First-principles data

## Na3Mn2CrTe6 (C2/m)
r2SCAN+rVV10 results
size of the Cr NMR quadrupolar coupling CQ: 1.67 MHz
highest Cr NQR frequency: 0.837 MHz

## CaLa2B10O19 (C2)
DFT (r2SCAN) results
size of the La NMR quadrupolar coupling CQ: 49.7 MHz
highest La NQR frequency: 10.5 MHz